DFT results

rev-vdW-DF2 run on RhF adsorbed on the Rh(111) surface precovered with 4.0 × 10^14 I atoms/cm², 1.01 nm² cell (remark: this method missed its lab check on clean surfaces) finished: E_form (ref. Rh(s), HF(g), H2(g)) = 1.11 eV, E_ads − E_ads(clean surface), positive if weaker = 0.08 eV
PBEsol ΔSCF on HSE06 geometries run on film of SiO2 on (001) Si0.75Ge0.25 fully strained to Si, Si atom (bonded to 4 O at 1.61 to 1.63 Å; 5.2 Å from the defect's centre; 1.4 Å into the amorphous SiO2 from the interface) at interstitial H (charge -1; 0.7 Å into the amorphous SiO2 from the interface) in a stack (remark: atoms' shifts narrowly missed their lab check; one small model of the interface; the alloy is an ordered stand-in; the frozen core made Si's shifts 12% too large in test molecules) finished: Si 2p binding energy shift with respect to the same atom without the defect = -0.28 eV, contribution of initial-state effects to the silicon 2p XPS shift compared with the same atom without the defect = -0.27 eV, screening part of the defect-induced Si 2p core-level shift (same atom, with vs. without the defect) = -0.01 eV